compound; case; theory; remark; result
Si(110) surface with each topmost Si atom bonded to one H atom; etch step (*Si)(*SiH)2Si• + CF3I(g) → (*Si)(*SiH)2SiI + CF3(g) (the dangling bond taking I from CF3I), lateral cell size: 1.25 nm²; RPBE//r²SCAN+rVV10; "r2SCAN+rVV10 missed its lab check on barriers; a barrierless path may exist; semilocal DFT tends to lower or remove radicals' barriers; the saddle may be that of another motion"; "barrier height ΔE‡ above the adsorbed pre-reaction complex -0.01 eV; energy of the transition state with respect to the infinitely separated reactants 0.11 eV; reverse activation barrier with respect to the adsorbed final state 0.28 eV; overall energy barrier (largest increase from any state to a subsequent one, including desorption) 0.13 eV"
Ga-Zn-O in the amorphous phase (Ga:Zn at. ratio 1:5); "Ga atom (bonded to 4 O; 3.31 Å from the defect) at interstitial H (charge -1; as H on metal; nearest metals Zn at 1.6 Å, Zn at 1.8 Å, Zn at 3.1 Å, Zn at 3.2 Å and Ga at 3.3 Å)"; r²SCAN; "not checked against measurements; a learned potential made the glass; usually not the lowest form at this charge; without the cell's charged background, about 0.2 eV higher per unit of positive charge; with the core hole its sign may differ"; "Ga 1s binding energy shift in the initial-state approximation, relative to the Ga mean in the pristine film 0.16 eV; ΔEB(Ga 1s, initial state) with respect to the same site in the defect-free cell 0.14 eV"
In-Ga-O in the amorphous phase (In:Ga at. ratio 1:1); "In atom (bonded to 4 O; to 5 O without the defect; 2.15 Å from the defect) at an O vacancy with one H 3.0 Å away (charge +1; as H on metal; the missing O was bonded to 2 In and 2 Ga; the metals nearest to the vacant site are In at 2.2 Å, Ga at 2.4 Å, Ga at 2.4 Å, In at 2.8 Å and Ga at 3.4 Å)"; HSE06 on r²SCAN geometries; "such values missed their lab check, which had only other elements; a learned potential made the glass"; ¹¹⁵In quadrupolar coupling constant C_Q -145 MHz
a-HfO2 (6.7 OH/nm²); "surface O atom (bonded to H and Hf, and to Ta of the adsorbate; donating an H bond to O; 1.5 Å below the adsorbate-free surface's top heavy atom) beside intact adsorbed TaF5, at a coverage of 0.84/nm²"; HSE06 ΔSCF on r²SCAN+rVV10 geometries; "its lab check passed, but had no case like this; one small patch, and a learned potential made the glass"; "O 1s core ionization energy (relative to the vacuum level of the surface with no adsorbate, calibrated using one experimental peak) 536.29 eV; O 1s binding energy shift relative to the substrate peak 1.94 eV"
GeSe2 (amorphous); reaction Se-Se + HCl → Se-Cl + H-Se of one molecule with one Se-Se bond, one bond chosen as typical (2.35 Å), attacked Se coordinated by 1 Se and 1 Ge, leaving Se by 1 Se and 1 Ge, angle to the bond 99°; r²SCAN+rVV10; a learned potential made the glass; "ΔE_ZPE (free gas + empty glass → pre-reactive complex) 0.03 eV; zero-point contribution to the energy of reaction (referenced to the isolated molecule and pristine glass) 0.02 eV"
bare (0001)-oriented cobalt surface; "surface Co atom (bonded to 9 Co, and to O of the adsorbate; 0.3 Å above the adsorbate-free surface's top heavy atom) beside intact adsorbed N2O, at a coverage of 1.19/nm²"; r²SCAN on r²SCAN+rVV10 geometries; at best metastable, as a reacted form is lower; "ground-state QTAIM charge of Co 0.28 e; Bader charge of Co with the core hole (hole charge included) 0.14 e; on-site spin magnetic moment μs of Co (ground state, no core hole) 1.98 μ_B; local spin moment of Co in the presence of the core hole 0.59 μ_B"
reaction [Sn(C3H3O4)(H2O)3]⁺ ⇌ [Sn(C3H2O4)(H2O)2] + H2O + H⁺ in aqueous solution; ligand, in any protonation state: malonate; ωB97M-V/SMD//B3LYP-D4 with no outer waters and a literature proton hydration energy; "this method missed its lab check; the method's mean absolute error on like measurements is 4.1 log units"; "−log₁₀ Ka (T = 25 °C) -3.6; standard reaction Gibbs energy at 25 °C -20.4 kJ/mol"
(101)-oriented α-cristobalite SiO2 with a single-silanol surface concentration of 4.9 × 10¹⁴ cm⁻²; "surface O atom (bonded to H and Si, and to Al of the adsorbate; donating an H bond to O; level with the adsorbate-free surface's top heavy atom) beside the adsorbed product of the step O-AlMeCl* + O3 → O-AlCl(CH2-OOOH)* (earlier: AlMe2Cl monomer binds at O-H and loses Me as CH4), at a coverage of 0.61/nm²"; PBEsol ΔSCF on r²SCAN+rVV10 geometries; "its lab check passed, but had no case like this; the product may have lower forms"; "O 1s core ionization energy (relative to the vacuum level of the surface with no adsorbate, calibrated using one experimental peak) 539.29 eV; O 1s binding energy shift relative to the substrate peak 1.35 eV"
reaction Al(EtCp)(CH3)* → Al(CH3)* + (EtCp)* on Al/Ru-terminated RuAl(110); -; optB88-vdW//rev-vdW-DF2; "the same calculation in rev-vdW-DF2 missed its lab check; an adsorbate's ring lies on the surface, and has nearly left its metal"; ETS − EIS, with the adsorbed reactant as initial state 0.07 eV
vacant O site in amorphous In–Ga–Zn oxide (In:Ga:Zn = 3:2:1); mean over samples; HSE06 (relaxed in HSE06) + transition-state theory with r²SCAN prefactors; "a learned potential made the glass; not checked against measurements"; log10 of the effective defect diffusivity in cm²/s at 100 °C, Fermi level at the conduction band minimum, including trapping at charge 0 -20.2
cubic BN; interstitial hydrogen atom paired with beryllium incorporated on the boron sublattice (H_i–Be_B), charge 0, atom: Be with 1 H at 1.40 Å and 3 N at 1.56 to 1.63 Å, part of the defect; HSE06 ΔSCF on r²SCAN geometries; such values missed their lab check, which had only other elements; ΔEB(Be 1s) relative to Be_B (q = -1) 2.06 eV
AlN(0001) slab with a mixed top termination of 75% Al–NH2 and 25% Al–NH3; "F atom (no bond to the surface; accepting 2 H bonds from N) of reacted ClF3 (split into ClF2 (with no bond to the surface) and F (on H)), at a coverage of 1.00/nm²"; PBEsol ΔSCF on r²SCAN+rVV10 geometries; "its lab check passed, but had no case like this; the slab has an unscreened polarization field; the slab's own field lowers the top's lines by roughly 0.55 eV against the substrate's; other products may be lower"; F 1s core ionization energy (relative to the vacuum level of the surface with no adsorbate, calibrated using one experimental peak) 687.04 eV